Calculated properties

[r²SCANh] NiC2N2SeS [No. 8] (remark: doubtful: it includes the strain energy of another functional's geometry): ΔE_mix vs. C2/m NiC2N2S2 and C2/m NiC2N2Se2 = 2.802 meV atom⁻¹